{"compound": "otherwise H-covered Si(110)", "system": "reaction CH3* + H* → CH4(g) (recombinative desorption) at two top atoms that surface each other across a trough (Si-CH3 and Si-H), 1.25 nm² cell", "method": "transition-state theory on HSE06-D3(BJ)//r²SCAN+rVV10 with a CCSD(T) cluster correction", "remark": "r2SCAN+rVV10 missed its lab check on barriers", "log₁₀ of the first-order rate constant for crossing the barrier from the start of the path, in s⁻¹, at 400 °C": -10.9, "log₁₀ of the first-order rate constant for crossing the barrier from the start of the path, in s⁻¹, at 600 °C": -5.3, "log₁₀ of the first-order rate constant for crossing the barrier from the start of the path, in s⁻¹, at 800 °C": -1.8, "log₁₀ of the first-order rate constant for crossing the barrier from the start of the path, in s⁻¹, at 1000 °C": 0.6}
{"compound": "amorphous HfO2 with 6.7 OH per nm²", "system": "reaction [C4H9O3P]H* + Hf(MeCp)2Me(OMe) → [C4H9O3P]Hf(MeCp)2(OMe)* + CH4 (Hf(MeCp)2Me(OMe) = methoxo(methyl)bis(methylcyclopentadienyl)hafnium) at a full inhibitor layer of butylphosphonic acid (bound by BuPO3H2 + OH* → PC4H10O3* + H2O; 3.3 per nm²), less one molecule per cell,, 1.19 nm² cell, gas at 10 Pa", "method": "transition-state theory on HSE06-D3(BJ)//r²SCAN+rVV10", "remark": "not checked against measurements; an unconfirmed saddle; one patch of a glass that a learned potential made; with estimated vibrations", "log10(r_net / s⁻¹) per site at 150 °C, competing reactions neglected": -1.8, "log10(r_net / s⁻¹) per site at 250 °C, competing reactions neglected": -1.2, "log10(r_net / s⁻¹) per site at 350 °C, competing reactions neglected": -1.2}
{"compound": "(Li, Nb)-codoped GaN in the rocksalt structure (8.33% and 8.33% of cation sites, respectively)", "system": "zero stress, one Ga40Li4Nb4N48 special quasirandom structure (SQS)", "method": "GGA-PBEsol", "remark": "the same calculation in r2SCAN+rVV10 missed its lab check", "ΔE vs. wurtzite (B4) [meV per formula unit]": 513.0}
{"compound": "Y2Ni2Sn", "space_group": "Immm, No. 71", "system": "structure optimized with r2SCAN, axes chosen so that c > b > a", "method": "LAK", "Sharvin conductance per unit area through the (111) plane [×10¹⁵ S/m²]": 0.495}
{"compound": "loss of one Cl atom from adsorbed SiHCl3 to the surface, forming SiHCl2* and Cl*, on Si-terminated CoSi2(111)", "method": "RPBE//rev-vdW-DF2", "E_TS − E(gas-phase reactant) [eV]": 1.54}
{"compound": "Pca2₁ ZrO2 with 3.12% Ba on cation sites, compensated by vacancies on 1.56% of O sites", "system": "film orientation (111), biaxial strain +1%, alloy model: one Zr31BaO63 SQS, domain state: single, tensor axes: 1 = long axis, 3 = P direction from the fluorite reference", "method": "DFT-LDA", "remark": "not checked against measurements", "elastic stiffness C11 [GPa]": 358, "elastic stiffness C22 [GPa]": 352, "elastic stiffness C33 [GPa]": 350, "elastic stiffness C23 [GPa]": 117, "elastic stiffness C13 [GPa]": 112, "elastic stiffness C12 [GPa]": 139}
{"compound": "the gas-phase reaction Hf(CH3)2Cp2 + HOSiH2OSiH2OH → Hf(OSiH2OSiH2OH)(CH3)Cp2 + CH4", "system": "second reactant: a molecular model of a pair of neighbouring silanols; surface modeled: silica", "method": "transition-state theory with Eckart tunneling on r²SCAN-D4//ωB97X-D3(BJ)", "remark": "not checked against measurements; a proton relay through the neighboring OH wasn't searched, and can be far lower", "common logarithm of the high-pressure limiting rate coefficient in cm³ molecule⁻¹ s⁻¹ at 100 °C": -17.3, "common logarithm of the high-pressure limiting rate coefficient in cm³ molecule⁻¹ s⁻¹ at 200 °C": -17.4, "common logarithm of the high-pressure limiting rate coefficient in cm³ molecule⁻¹ s⁻¹ at 300 °C": -17.4, "common logarithm of the high-pressure limiting rate coefficient in cm³ molecule⁻¹ s⁻¹ at 400 °C": -17.5}
{"compound": "gas-phase reaction Hf(OMe)3(OiPr) → HfH(OMe)3 + Me2CO", "method": "CCSD(T)//PBE0-D3(BJ)", "remark": "not checked against measurements; the saddle lies below the separated products", "Δ‡H at 298 K (one step) [kJ/mol]": 192.9}
{"compound": "B at the (11-22)[1-100] symmetric tilt boundary in hexagonal close-packed Ru", "system": "interstitial occupancy, solute areal density of 4.23×10¹⁴ cm⁻²", "method": "LAK + Landauer transport", "remark": "the same calculation in r2SCAN missed its lab check on pure metals' clean boundaries; may not be converged", "solute-induced increase in specific grain boundary resistance [fΩ m²]": 0.013, "specific resistance [fΩ m²]": 0.407, "average reflection probability R [%]": 40.6, "conductance per area from the Landauer formula [×10¹⁵ S/m²]": 0.9988}
{"compound": "perovskite SrTiO3 with 3 Ba for Sr in 4 formula units", "system": "lowest arrangement found, (110) film at -2% biaxial strain, space group Pmm2, pseudocubic axes a ≤ b, single domain at 0 K and fixed strain", "method": "r²SCAN+rVV10 with PBEsol's Born charges and ε∞", "remark": "this method missed its lab check; for one orientation of the dopants; the cell is polar, so this may be a frozen ferroelectric's response; omits the quantum motion that keeps real SrTiO3 non-polar", "relative permittivity normal to the film between −1 and +1 MV/cm": 48.6, "polarisation response to a 1 MV/cm field normal to the film, in the less polarisable sense [μC/cm2]": 3.65, "ESD (1 MV/cm, field normal to film, stiffer sense) [J/cm³]": 1.74}
{"compound": "β-Ga2O3 (C2/m) with Ta on 4.17% of the Ga sites (1.6×10²¹ cm⁻³)", "system": "periodic array of neutral dopants, site beside 6 O, at the undoped r2SCAN lattice, no spin-orbit coupling", "method": "r2SCAN meta-GGA", "remark": "the same calculation in HSE06 missed its lab check", "optical (conductivity) effective mass of electrons in the a direction (undoped host, RBA, same carrier density) [m0]": 0.501, "conductivity effective mass along b for the undoped host with rigid bands filled to the same electron concentration [m0]": 0.479, "optical effective mass perpendicular to the ab plane of the undoped host in the rigid-band approximation at the same electron concentration [m0]": 0.475}
{"compound": "amorphous phase of InGaZnO4 (3 K/ps quench)", "system": "Ga atom (bonded to 4 O at 1.81 to 1.97 Å) (the lower in coupling of 2 such), non-defective cell, melt-quench realization 2", "method": "r2SCAN meta-GGA", "remark": "such values missed their lab check; a learned potential made the glass", "⁷¹Ga quadrupolar coupling constant C_Q [MHz]": -26.6, "EFG asymmetry parameter η": 0.87}